I3 Sb1 in P-31m, no. 162, in the unit cell of RuI3 by r2SCAN+rVV10 => bulk modulus K 57 GPa
Cl1 Cr1 O1, 2D sheet, uniaxial strain εyy = +1%, y in-plane and ⊥ shortest lattice vector by LDA (VWN)+U => largest local magnetic moment (spin contribution) 2.699 μ_B
As1 C5 Nb6 in P-31m, no. 162 by SevenNet-0 (machine-learned potential) => minimum optical phonon frequency ω_min at the Γ point (imaginary modes negative) 35.62 cm⁻¹
TaPd5Zn4 in P4/mmm by PBEsol => volume 14 Å^3/atom
ordered Si0.5Ge0.5 in P-6m2, no. 187, biaxially strained by +1.5% in the (10-10) plane by GLLB-SC => harmonic mean of the directional hole effective masses 0.185 m_e
Co3 Cu1 Nb2 in R-3m, no. 166 by SevenNet-0 (machine-learned potential) => modulus of rigidity (Hill average) 55.11 GPa, VRH Young's modulus 152.0 GPa, elastic constant C11 291.8 GPa, elastic constant C12 168.9 GPa, elastic constant C13 162.6 GPa, elastic constant C33 311.9 GPa
ordered Hf0.5ZrTi0.5N in Pm, no. 6 by r²SCAN => volume 15 Å^3/atom
Ga2 Pd1 Sc2 in P4/mbm, no. 127 by r²SCAN => theoretical density 6.181 g/cm^3, mean nearest-neighbor separation 2.632 Å, unit-cell edge length a 6.676 Å, c-axis length 4.048 Å, average Pd-site bond length (4 nearest neighbors) 2.601 Å